{"compound": "TiVSiGe", "space_group": "Pm", "system": "+0.8% biaxial strain in the (010) plane", "method": "GGA-PBEsol", "longest Ge bond length in the first coordination shell [Å]": 2.994, "ε_⊥ (normal to the (010) plane) [%]": -0.819}
{"compound": "RuNiGeSi", "space_group": "P21/m", "system": "+3% biaxial strain in the (010) plane", "method": "GGA-PBE", "longest Ge bond length in the first coordination shell [Å]": 3.004, "ε_⊥ (normal to the (010) plane) [%]": -2.978}